Cd2Si2PSbAs2 (C2) (+2% uniaxial strain along [010], other dimensions held) was studied in hybrid DFT (HSE06), where its calculated E_gap equals 1.18 eV.
tetragonal B2AsP (P-4m2) was studied in hybrid DFT (HSE06), where its calculated E_gap equals 1.81 eV.
Within hybrid DFT (HSE06), KLa2NbO6 (C2/m) is found to have a calculated E_gap of 5.31 eV.
monoclinic CaMgYWO6 (Cm) was studied in TM, where its calculated E_gap equals 0.00 eV.
YZrInGa (P4mm) (on the lattice of ScZrInGa) was studied in hybrid DFT (HSE06), where its calculated E_gap equals 0.00 eV.
MgY2Ir2 (Immm) (at 1.5 GPa) was studied in DFT (LDA), where its calculated E_gap equals 0.00 eV.
Within DFT (r2SCAN), rhombohedral Y3N (R-3c) is found to have a calculated E_gap of 0.00 eV.
Within r2SCAN0, trigonal Ga3AlAs2Sb2 (P3m1) is found to have a calculated E_gap of 1.03 eV.
Within DFT (r2SCAN), cubic Cs2NaRhF6 (Fm-3m) ((001) plane strained biaxially by +3%) is found to have a calculated E_gap of 2.49 eV.
Within BEEF-vdW, orthorhombic SrCO3 (Imm2) is found to have a calculated E_gap of 4.61 eV.
rhombohedral Ca2Zn3Se4Te (R3m) was studied in M06-SX, where its calculated E_gap equals 1.48 eV.
Within hybrid DFT (HSE06), brownmillerite Ca2Co2O5 (Ima2) (remark: not the ground state) is found to have a calculated E_gap of 0.00 eV.